harmonic transition-state theory on optB88-vdW//rev-vdW-DF2 run on the reaction Ni(Me-amd)2* → Ni(Me-amd)* + Me-amd* on Al/Ni-terminated NiAl(110), Me-amd: N,N'-dimethylacetamidinate (remark: the same calculation in rev-vdW-DF2 missed its lab check on barriers; the saddle has no imaginary mode on a rigid slab) finished: log10 k_fwd (s⁻¹) at 200 °C = 8.6, log10 k_fwd (s⁻¹) at 300 °C = 9.3, log10 k_fwd (s⁻¹) at 400 °C = 9.8, log10 of the reverse reaction rate per site in s⁻¹ at unit coverages and 300 °C = 8.0, log₁₀ of the surface reaction probability per collision from the gas phase at 300 °C = 0.0
harmonic transition-state theory on rev-vdW-DF2 run on the reaction RhCl3* → RhCl2* + Cl* on Rh(111) (remark: this method missed its lab check on barriers; it probably has a faster way to split; the saddle is mainly another motion than the bond's breaking) finished: log10 k_fwd (s⁻¹) at 200 °C = 7.6, log10 k_fwd (s⁻¹) at 300 °C = 8.3, log10 k_fwd (s⁻¹) at 400 °C = 8.8, log10 of the reverse reaction rate per site in s⁻¹ at unit coverages and 300 °C = 6.2, log₁₀ of the surface reaction probability per collision from the gas phase at 300 °C = 0.0
harmonic transition-state theory on rev-vdW-DF2 run on the reaction star-C4* → CCC* + C* on Ir(111), star-C4: three bare carbon atoms around a fourth (remark: this method missed its lab check on barriers) finished: log10 k_fwd (s⁻¹) at 200 °C = 5.9, log10 k_fwd (s⁻¹) at 300 °C = 7.2, log10 k_fwd (s⁻¹) at 400 °C = 8.2, log10 of the reverse reaction rate per site in s⁻¹ at unit coverages and 300 °C = 3.8
harmonic transition-state theory on rev-vdW-DF2 run on the reaction CH3CHC(O)CHCHCCH* + O* → CH2CHC(O)CHCHCCH* + OH* on Mo(110) (remark: this method missed its lab check on barriers) finished: log10 of the site-normalized forward rate constant in s⁻¹ at unit coverages, 200 °C = -1.0, log10 of the site-normalized forward rate constant in s⁻¹ at unit coverages, 300 °C = 1.4, log10 of the site-normalized forward rate constant in s⁻¹ at unit coverages, 400 °C = 3.0, log10 of the reverse reaction rate per site in s⁻¹ at unit coverages and 300 °C = 6.1
harmonic transition-state theory on r2SCAN+rVV10//rev-vdW-DF2 run on reaction Ru(C6H6)(chd)* → Ru(C6H6)* + chd* on Ru(0001) precovered with 7.5 NH per nm², 1.59 nm² cell, chd: 1,3-cyclohexadiene (remark: the same calculation in rev-vdW-DF2 missed its lab check on clean surfaces' barriers; DFT didn't follow the whole path; may be too fast, as any rise to the separated fragments isn't counted) finished: log10 k_fwd (s⁻¹) at 200 °C = -10.2, log10 k_fwd (s⁻¹) at 300 °C = -6.1, log10 k_fwd (s⁻¹) at 400 °C = -3.2, log₁₀ of the reaction probability per gas-surface collision at 300 °C, without blocking by the layer = -14.5
harmonic transition-state theory on rev-vdW-DF2 run on SiI3N(CH3)2* → SiI2N(CH3)2* + I* on the Si-terminated (10-11) surface of hexagonal MoSi2 (remark: this method missed its lab check on barriers; the surface itself rearranges) finished: log10 k_fwd (s⁻¹) at 200 °C = 10.9, log10 k_fwd (s⁻¹) at 300 °C = 11.2, log10 k_fwd (s⁻¹) at 400 °C = 11.5, log10 of the reverse reaction rate per site in s⁻¹ at unit coverages and 300 °C = -1.8, log₁₀ of the surface reaction probability per collision from the gas phase at 300 °C = -0.4
harmonic transition-state theory on rev-vdW-DF2 run on surface reaction CH3NC(CH3)NCH2_ads → CH3NC(CH3)NCH_ads + H_ads on CoSi(100), Co/Si termination (remark: this method missed its lab check on barriers) finished: log10 k_fwd (s⁻¹) at 200 °C = 5.0, log10 k_fwd (s⁻¹) at 300 °C = 6.4, log10 k_fwd (s⁻¹) at 400 °C = 7.5, log10 of the reverse reaction rate per site in s⁻¹ at unit coverages and 300 °C = 9.5, log₁₀ of the surface reaction probability per collision from the gas phase at 300 °C = 0.0
harmonic transition-state theory on RPBE//rev-vdW-DF2 run on reaction WCp2* + O* → W(Cp)* + cyclo[CH(O)CHCHCHCH]* on W(110) (remark: the saddle is only one stage's, and another may be higher; DFT didn't follow the whole path) finished: log10 of the site-normalized forward rate constant in s⁻¹ at unit coverages, 200 °C = -12.3, log10 of the site-normalized forward rate constant in s⁻¹ at unit coverages, 300 °C = -7.9, log10 of the site-normalized forward rate constant in s⁻¹ at unit coverages, 400 °C = -4.9, log10 of the reverse reaction rate per site in s⁻¹ at unit coverages and 300 °C = 3.6